First-principles data

BaSr2Ca2Si2N6 in No. 15; r2SCAN; volume 16 Å³ per atom